r2SCAN meta-GGA predicts that monoclinic HfO5W (C2/m, no. 12) (Cm-ordered, unlike-pair fraction 86%) has a formation energy from the elements of -3.0 eV/atom.

r2SCAN meta-GGA predicts that cubic AlFeRuZr (F-43m, no. 216) has a formation energy from the elements of -0.4 eV/atom.

RPA@r2SCAN gives Pd5Al (Cmmm) a formation energy from the elements of -0.4 eV/atom.

r2SCAN meta-GGA gives orthorhombic Ge4Nb2TiZr3 (Amm2, no. 38) a formation energy from the elements of -0.8 eV/atom.